{"formula": "RbS3Cl", "sg": "R3m", "xc": "SevenNet-l3i5 (machine-learned potential)", "ΔHf [eV per atom]": -0.3}
{"formula": "hexagonal Pd2CuIn", "sg": "P-6m2, hexagonal", "xc": "r2SCAN", "ΔHf [eV per atom]": -0.2}